| Crystal | Space group | Case | Theory | Isotropic ¹⁴N hyperfine coupling a [MHz] | Axial ¹⁴N hyperfine coupling b (A∥ = a + 2b) [MHz] | Quadrupole coupling eQVzz/h of ¹⁴N [MHz] | Net spin on the atom (in its Voronoi cell) [electrons] |
|---|---|---|---|---|---|---|---|
| wurtzite AlN | P63mc | Be on Al's site next to Si on Al's site, charge +1, spin 1/2, about Cs symmetry, nucleus: N with 4 Al at 1.89 to 1.90 Å, 2.89 Å from the atom with the most spin, mean of 2 alike | DD-PBE0 on HSE06 geometries | 3.44 | 2.49 | 0.21 | 0.043 |